GeOsSe in Pmn21, no. 31 by DD-RSH-CAM with spin-orbit coupling => theoretical excess of the least direct gap over the band gap by DD-RSH-CAM 0.30 eV
CsAgHfSe3 in Cmcm, no. 63 by DD-RSH-CAM with spin-orbit coupling => theoretical excess of the least direct gap over the band gap by DD-RSH-CAM 0.00 eV
LiSr4AgAs2Te2 in Pmmn by DD-RSH-CAM with spin-orbit coupling => theoretical excess of the least direct gap over the band gap by DD-RSH-CAM 0.02 eV
ZnAu3O4 in R-3m, no. 166 by DD-RSH-CAM with spin-orbit coupling => theoretical excess of the least direct gap over the band gap by DD-RSH-CAM 0.73 eV
downeyite (SeO2) by DD-RSH-CAM with spin-orbit coupling => theoretical excess of the least direct gap over the band gap by DD-RSH-CAM 0.32 eV
MgBe3S4 in Pmn21, no. 31 by DD-RSH-CAM => theoretical excess of the least direct gap over the band gap by DD-RSH-CAM 0.17 eV
Al3BN4 in Pmn21, no. 31 by DD-RSH-CAM => theoretical excess of the least direct gap over the band gap by DD-RSH-CAM 0.11 eV
Zn4GeTe5 in P3m1, no. 156 by DD-RSH-CAM with spin-orbit coupling => theoretical excess of the least direct gap over the band gap by DD-RSH-CAM 0.00 eV
MgCdAlSi2N5 in P21, no. 4 by DD-RSH-CAM with spin-orbit coupling => theoretical excess of the least direct gap over the band gap by DD-RSH-CAM 0.37 eV
CdAl4As4Te in I-4, no. 82 by DD-RSH-CAM with spin-orbit coupling => theoretical excess of the least direct gap over the band gap by DD-RSH-CAM 0.19 eV
BaMg2Sb2 in P-3m1 by DD-RSH-CAM with spin-orbit coupling => theoretical excess of the least direct gap over the band gap by DD-RSH-CAM 0.80 eV
La4O4SeS2 in Amm2 by DD-RSH-CAM with spin-orbit coupling => theoretical excess of the least direct gap over the band gap by DD-RSH-CAM 0.00 eV
Na2S2O7 in P-1, no. 2 by DD-RSH-CAM => theoretical excess of the least direct gap over the band gap by DD-RSH-CAM 0.12 eV
Sm2MgSiO6 in P21/c, no. 14 by DD-RSH-CAM (remark: 4f levels left out) => theoretical excess of the least direct gap over the band gap by DD-RSH-CAM 0.13 eV
NdAuS2 in R-3m, no. 166 by DD-RSH-CAM (remark: 4f levels left out) => theoretical excess of the least direct gap over the band gap by DD-RSH-CAM 0.65 eV
Li2AcInSe4 in P3121, no. 152 by DD-RSH-CAM with spin-orbit coupling => theoretical excess of the least direct gap over the band gap by DD-RSH-CAM 0.00 eV
K8Tl3Ta2O6F9 in I4mm, no. 107 by DD-RSH-CAM with spin-orbit coupling => theoretical excess of the least direct gap over the band gap by DD-RSH-CAM 0.74 eV
spinel CdSc2Se4 by DD-RSH-CAM with spin-orbit coupling => theoretical excess of the least direct gap over the band gap by DD-RSH-CAM 0.00 eV
LiGaS2 in P3m1, no. 156 by DD-RSH-CAM with spin-orbit coupling => theoretical excess of the least direct gap over the band gap by DD-RSH-CAM 0.00 eV
Rb2MgZn2Si2H10 in C2/m, no. 12 by DD-RSH-CAM with spin-orbit coupling => theoretical excess of the least direct gap over the band gap by DD-RSH-CAM 0.23 eV
Mg21Ti6O26 in Fm-3m, no. 225 by DD-RSH-CAM => theoretical excess of the least direct gap over the band gap by DD-RSH-CAM 0.00 eV
K2S2O7 in C2/c, no. 15 by DD-RSH-CAM => theoretical excess of the least direct gap over the band gap by DD-RSH-CAM 0.03 eV
Bi3GaO6 in Cmc21 by DD-RSH-CAM with spin-orbit coupling => theoretical excess of the least direct gap over the band gap by DD-RSH-CAM 0.12 eV
TlF3 in Pnma by DD-RSH-CAM with spin-orbit coupling => theoretical excess of the least direct gap over the band gap by DD-RSH-CAM 0.00 eV